{"formula": "CH₃CH₂OH(ads) → CH₂CH₂OH(ads) + H(ads) on Rh(111) at a Cl precoverage of 6.0 nm⁻²", "case": "1.01 nm² cell", "xc": "RPBE//rev-vdW-DF2", "remark": "any barrier to entering the layer is left out", "TS energy vs. gas-phase reactant [eV]": 1.29}
{"formula": "rock-salt titanium mononitride", "case": "P_Ti defect", "xc": "RPBE", "remark": "not checked against measurements", "principal value of the isotropic elastic dipole tensor, P (positive = expansive) [eV]": -2.7}
{"formula": "surface-hydroxylated m-ZrO₂(1̄11) (4.5 OH_br/nm²)", "case": "C atom (in C6H18N3O3Zr; bonded to 3 H and N; one of 5 alike) of the adsorbed product of the step O-Zr(NMe2)3* + O3 → O-Zr(NMe2)2(NMeCH2-OOOH)* (earlier: Zr(NMe2)4 binds at O-H and loses NMe2 as HNMe2), coverage 0.75 per nm²", "xc": "PBEsol ΔSCF on r2SCAN+rVV10 geometries", "remark": "its lab check passed, but had no case like this; the product may have lower forms", "E_B(C 1s) (adsorbate-free surface E_vac = 0, calibrated to one experimental line) [eV]": 290.44}
{"formula": "Y/Mo co-substituted rutile TiO₂ (2 Y and 1 Mo per 8 f.u., each replacing one Ti)", "case": "lowest arrangement found, stress-free, space group Imm2, the ideal rutile cell's axes a ≤ b", "xc": "DFT (PBEsol)", "remark": "not checked against measurements; the cell is polar, so this may be a frozen ferroelectric's response; undoped rutile TiO2 comes out much too soft; includes local shifts around the defects", "P_ionic from formal oxidation states [μC/cm²]": 15.6}
{"formula": "amorphous oxide with a metal composition of In:Ga:Zn = 4:1:1", "case": "O atom (bonded to 2 In and 2 Ga at 1.95 to 2.28 Å), defect-free, quenched sample 1", "xc": "LAK on r2SCAN geometries", "remark": "such values missed their lab check; a learned potential made the glass", "¹⁷O quadrupolar coupling constant C_Q [MHz]": 1.93}
{"formula": "gas-phase reaction Ru(acnac)2 → Ru(acnac) + acnac", "case": "acnac: 4-methylamino-3-penten-2-onato", "xc": "a collision-limit estimate on r2SCAN-D4//PBE0-D3(BJ)", "remark": "not checked against measurements", "log10 of the upper limit to the high-pressure-limit rate constant (s⁻¹) at 200 °C": -26.4, "log10 of the upper limit to the high-pressure-limit rate constant (s⁻¹) at 300 °C": -18.0, "log10 of the upper limit to the high-pressure-limit rate constant (s⁻¹) at 400 °C": -12.1}
{"formula": "otherwise clean Si(001)-2×1", "case": "reaction SiH2* → SiH* + H* (decomposition of an adsorbed fragment; the group's H moves to a surface Si atom that is bonded to its site) bridging neighbouring atoms of two dimers in one row (Ge and Ge), 2.36 nm² cell", "xc": "RPBE//r2SCAN+rVV10", "remark": "not checked against measurements; a state with two lone dangling bonds may have a lower, spin-polarized form", "reaction energy ΔE [eV]": -0.02}
{"formula": "the aqueous cleavage of the Si-O bond of Si(NHSiH3)(OSiH3)(OH)-OSiH3 (a cluster model of silicon oxynitride) by F⁻", "case": "3 further explicit waters, etchant at 1 mol/L, associative path", "xc": "ωB97M-V/SMD//B3LYP-D4", "remark": "this method missed its lab check", "ΔG‡ at 25 °C (maximum rise in G from the reactants or any prior minimum) [kJ/mol]": 66.7, "log10 of the per-bond transition state theory rate in s⁻¹ at 25 °C in 1 M etchant": 1.1, "log_10 of the per-bond second-order Eyring rate constant (M⁻¹ s⁻¹) at 25 °C in the dilute limit": 1.1}
{"formula": "reaction HfN* → Hf* + N* on Hf/N-terminated HfN(100)", "xc": "harmonic transition-state theory on rev-vdW-DF2", "remark": "this method missed its lab check on barriers; the program warned about an electronic state", "log10 of the forward rate constant in s⁻¹ at 200 °C": -21.5, "log10 of the forward rate constant in s⁻¹ at 300 °C": -15.5, "log10 of the forward rate constant in s⁻¹ at 400 °C": -11.4, "log10 k_b (s⁻¹ per site, unit coverages) at 300 °C": 11.5}
{"formula": "wurtzite Al₀.₇₅Sc₀.₂₅N(0001) film sandwiched between Ta-terminated TaN(111) electrodes under short-circuit conditions", "case": "8 cation planes thick, ordered alloy with zigzag chains of the rarer cation, rock-salt TaN strained to fit the film, abrupt single-domain model, at the interface that the polarization points toward", "xc": "r2SCAN+rVV10", "remark": "not checked against measurements; an electrode reconstructed", "areal density of Al(film)–N(electrode) contacts [per nm²]": 2.8, "shortest contact distance between film Al and electrode N atoms [angstrom]": 1.84, "mean separation of film Al and electrode N atoms in contact across the interface [angstrom]": 1.84, "areal density of Al(film)–Ta(electrode) contacts [per nm²]": 25.1, "shortest contact distance between film Al and electrode Ta atoms [angstrom]": 3.09, "mean separation of film Al and electrode Ta atoms in contact across the interface [angstrom]": 3.23}
{"formula": "PhSH adsorbed on bare α-MoO3(010)", "case": "coverage 0.77 per nm², intact", "xc": "r2SCAN+rVV10", "remark": "not checked against measurements; the gap nearly closes, so it's sensitive to the cell and method", "adsorption energy (negative if bound) [eV]": -0.51}
{"formula": "Co(CO)3(NO) adsorbed on Al/Co-terminated CoAl(110)", "xc": "r2SCAN+rVV10//rev-vdW-DF2", "remark": "the same calculation in rev-vdW-DF2 missed its lab check; some starts fell apart, so it may be short-lived; the slab's lower magnetic state isn't used", "adsorption energy E_ads (negative = bound) [eV]": -3.20, "formation energy relative to Co(s), CH₄(g), H₂O(g), NH₃(g) and H₂(g) [eV]": 6.86}
{"formula": "amorphous In-Ga-Zn oxide (In:Ga:Zn = 4:2:3)", "case": "O atom (bonded to 3 In; 2.65 Å from the defect) at interstitial H (charge +1; as a hydroxyl; nearest metals In at 2.6 Å, In at 2.6 Å, In at 2.7 Å, Ga at 2.8 Å and In at 3.0 Å)", "xc": "HSE06 on r2SCAN geometries", "remark": "such values missed their lab check; a learned potential made the glass", "¹⁷O quadrupolar coupling constant C_Q [MHz]": 6.07}
{"formula": "reaction TeOBr⁺(g) → TeO(g) + Br⁺(g)", "xc": "ωB97M-V//ωB97X-D3(BJ)", "remark": "not checked against measurements", "energy of dissociation at 0 K [eV]": 4.60}
{"formula": "amorphous In-Zn-O with In:Zn = 2:1", "case": "In atom (bonded to 6 O; 3.72 Å from the defect) at interstitial H (charge -1; as a hydroxyl; nearest metals In at 2.6 Å, Zn at 2.7 Å, In at 2.7 Å, In at 2.7 Å and Zn at 2.8 Å)", "xc": "HSE06 on r2SCAN geometries", "remark": "such values missed their lab check, which had only other elements; a learned potential made the glass; it may ionize in a larger cell; metals trap two of the electrons, and in HSE06 such forms are almost never as stable as charge +1", "quadrupole coupling constant C_Q of ¹¹⁵In [MHz]": 274}
{"formula": "exit-channel complex of the gas-phase WF₆ + Al(CH₃)₃ → W(CH₃)F₅ + Al(CH₃)₂F ligand exchange", "case": "singlet", "xc": "ωB97M-V//ωB97X-D3(BJ)", "remark": "not checked against measurements", "H − H(separated reactants) at 298 K [kJ/mol]": -144.4}
{"formula": "cleavage of the Si–Ge bond by aqueous F⁻ in the Si(GeH₃)(OH)₂-GeH₃ cluster model of SiGe", "case": "3 further explicit waters, etchant at 1 mol/L, associative path", "xc": "r2SCAN-D4/SMD//B3LYP-D4", "remark": "this method missed its lab check; the change with temperature is unreliable; ωB97M-V's barriers for Ge and SiGe are far above those from measured etch rates", "log10 of the per-bond transition state theory rate in s⁻¹ at 80 °C in 1 M etchant": 5.2}
{"formula": "dissociation of gaseous MgI(OH) into MgI and OH", "xc": "B2GP-PLYP-D3(BJ)//ωB97X-D3(BJ)", "remark": "not checked against measurements", "0 K bond dissociation energy [eV]": 4.54}
{"formula": "cubic Mo (molybdenum)", "sg": "Im3̄m", "case": "W solute substituting for Mo at the screw dislocation with Burgers vector 1/2⟨111⟩, Burgers vector 1/2⟨111⟩, line along ⟨111⟩, one defect per 8.1 Å of line", "xc": "DFT (PBEsol)", "distance between W and its closest neighboring atom in the bulk [angstrom]": 2.71, "Löwdin partial charge of W in bulk material [e]": 0.13}
{"formula": "β-Si₃N₄(0001) surface with 6.0 NH₂/nm² and 6.0 NH/nm²", "case": "reaction N-H* + N-SiH2I* → (N)2SiH2* + HI (later ligand exchange; following N-H* + SiH2I2 → N-SiH2I* + HI; the grafted Si is bonded to one NH of the surface), 1.50 nm² cell", "xc": "r2SCAN+rVV10", "remark": "not checked against measurements", "reaction energy including product desorption [eV]": 1.08, "surface reaction energy excluding product desorption [eV]": 0.02, "desorption energy E_des (gaseous product) [eV]": 1.06}
{"formula": "clean ruthenium (0001) surface", "case": "reaction AlMe2(OiPr) → AlMe(OiPr)* + Me* (AlMe2(OiPr) = isopropoxodimethylaluminium) at a full inhibitor layer of (dimethylamino)trimethylsilane (bound by SiMe3(NMe2) → SiC5H14N* + ½ H2; 1.9 per nm²), less one molecule per cell,, 1.57 nm² cell, gas at 10 Pa", "xc": "transition-state theory on rev-vdW-DF2//r2SCAN+rVV10", "remark": "not checked against measurements; an unconfirmed saddle; with estimated vibrations", "log10 of the reverse rate constant in s⁻¹ at 250 °C": 9.2, "log10 of the probability of reaction per gas-surface collision at 250 °C": 0.0}
{"formula": "monoclinic InGaZnO₄ (indium gallium zinc oxide)", "sg": "P2/m", "case": "V_In defect, Ga and Zn ordered in rows, charge -2, spin 1/2, on the In site with 6 O at a mean 2.19 Å, about Cs symmetry, nucleus: In with 6 O at 2.11 to 2.29 Å, 3.97 Å from the atom with the most spin, mean of 2 alike", "xc": "DD-PBE0 on HSE06 geometries", "remark": "the isotropic part lacks core polarization", "indium-115 isotropic HFC constant [MHz]": -2.89, "axial hyperfine parameter b for indium-115 (with A∥ = a + 2b) [MHz]": 0.25}
{"formula": "Si dangling bond back-bonded to three O atoms near the interface of SiO₂ on Si₀.₅Ge₀.₅(001) strained to Si", "case": "3.6 Å into the amorphous SiO2 from interface 2, total charge 0, reaction: Si• + H2O → Si-OH + H", "xc": "HSE06 + transition-state theory with a kT/h prefactor", "remark": "one path at one site in one model; an end point may not be fully relaxed; more than one step, with one saddle converged; the path dips below its end; not checked against measurements", "log10 k_−1 (k_−1 in s⁻¹, reverse step, ZPE-corrected) at 125 °C": 2.6, "log10 k_−1 (k_−1 in s⁻¹, reverse step, ZPE-corrected) at 400 °C": 7.1}
{"formula": "MeC(NMe)2 adsorbed on the Al/Rh-terminated RhAl(110) surface", "case": "1.01 nm² cell, Me-amd: N,N'-dimethylacetamidinate", "xc": "rev-vdW-DF2", "remark": "not checked against measurements", "average formation energy per adsorbate at a coverage of 1.0 nm⁻², relative to gas-phase CH₄, NH₃ and H₂ [eV]": 3.16, "average formation energy per adsorbate at a coverage of 2.0 nm⁻², relative to gas-phase CH₄, NH₃ and H₂ [eV]": 3.20, "average formation energy per adsorbate at a coverage of 3.0 nm⁻², relative to gas-phase CH₄, NH₃ and H₂ [eV]": 3.29, "average formation energy per adsorbate at a coverage of 4.0 nm⁻², relative to gas-phase CH₄, NH₃ and H₂ [eV]": 3.51}
{"formula": "B-doped wurtzite Al₀.₆₇Sc₀.₃₃N with B on 8.33% of cation sites", "case": "(0001) film at -1% biaxial strain, one quasi-random Al28Sc16B4N48 cell", "xc": "r2SCAN meta-GGA", "remark": "the same calculation in r2SCAN+rVV10 missed its lab check", "electromechanical coupling coefficient k_t² [%]": 9.8}
{"formula": "polar orthorhombic HfO₂ (space group Pca2₁)", "case": "(111) film at -1% biaxial strain, uniform polarization reversal through the tetragonal structure", "xc": "r2SCAN meta-GGA", "remark": "not checked against measurements", "energy barrier for polarization reversal [meV per formula unit]": 81.7, "P_s along c (ΔP/2) [μC/cm²]": 54.2}
{"formula": "zinc- and zirconium-codoped wurtzite AlN, with 16.7% and 16.7% of cation sites occupied, respectively", "case": "(0001) film at +2% biaxial strain, one quasi-random Al32Zn8Zr8N48 cell", "xc": "r2SCAN+rVV10", "remark": "this method missed its lab check", "electronic dielectric constant in the basal plane": 5.27, "optical dielectric constant along the c-axis": 5.46}
{"formula": "wurtzite GaN", "sg": "P63mc", "case": "F on N's site next to a vacancy of Ga, charge +2, spin 3/2, about Cs symmetry, nucleus: Ga with 4 N at 1.93 to 1.94 Å, 1.93 Å from the atom with the most spin", "xc": "PBEsol on HSE06 geometries", "remark": "a state with opposed spins is lower; the ground state is unsure; the isotropic part lacks core polarization", "A_iso(⁶⁹Ga) [MHz]": -30.2, "Ga-69 dipolar hyperfine constant A_dip (A∥ = A_iso + 2A_dip) [MHz]": -0.54}
{"formula": "hexagonal B3 Ru2", "sg": "P6₃/mmc", "case": "r2SCAN structure", "xc": "DFT (PBEsol)", "product of bulk resistivity and electron mean free path for current along a, with constant mean free path [×10⁻¹⁶ Ω m²]": 13.2, "resistivity–mean free path product for transport along c, constant-λ approximation [×10⁻¹⁶ Ω m²]": 19.6, "resistivity × mean free path (constant MFP, based on direction-averaged conductivity) [×10⁻¹⁶ Ω m²]": 14.8}
{"formula": "diamond cubic Si", "sg": "Fd-3m", "case": "As on Si's site next to interstitial N, charge +1, spin 1/2, about C1 symmetry, nucleus: As with 4 Si at 2.40 to 2.42 Å, part of the defect, 4.57 Å from the atom with the most spin", "xc": "PBEsol on HSE06 geometries", "remark": "this charge is never the stable one", "⁷⁵As NQCC [MHz]": -15.9, "spin-up minus spin-down electron count in the atom's Voronoi cell [electrons]": 0.009}
{"formula": "amorphous Si4O5N2", "case": "one CO2 molecule, at one cell's bottleneck, in a ring of 6 Si, 1 N and 5 O atoms, centred 1.97 Å from the nearest atom of the undisturbed glass, closest contact C to O 2.43 Å", "xc": "r2SCAN+rVV10", "remark": "a learned potential made the glass; for the intact gas, which may also react with the glass", "length of the diffusive jump over the energy barrier [angstrom]": 5.5, "largest net atomic displacement in the glass network on barrier crossing [angstrom]": 0.2, "saddle-point energy of that single hop relative to its higher-energy endpoint (lower-precision settings) [eV]": 1.59, "activation energy for that single hop out of the deeper well (coarser computational settings) [eV]": 1.62}
{"formula": "the gas-phase ligand exchange SiCl4 + Zn(C2H5)2 → SiCl3CH2CH3 + Zn(C2H5)Cl", "xc": "CCSD(T)//ωB97X-D3(BJ)", "remark": "not checked against measurements", "enthalpy of reaction at 298 K [kJ/mol]": -98.9}